Task: estimate the MEAM (force field) result for CoCu (No. 166).
Answer: G_H 67.03 GPa, E_VRH 180.6 GPa, elastic modulus C11 302.3 GPa, elastic modulus C12 147.3 GPa, elastic modulus C13 147.2 GPa and elastic modulus C33 286.7 GPa

Task: estimate the SevenNet-0 (machine-learned potential) result for MgCd2NiO4 (No. 156).
Answer: G_H 20.72 GPa, E_VRH 57.84 GPa, elastic modulus C11 122.8 GPa, elastic modulus C12 78.87 GPa, elastic modulus C13 80.56 GPa and elastic modulus C33 110.0 GPa